Calculated properties

Ni5Ta(100) (Cmmm), 7.2 Å film / DFT-HSE06 / density of states within about 0.2 eV of the Fermi level: 0.416 states/eV per atom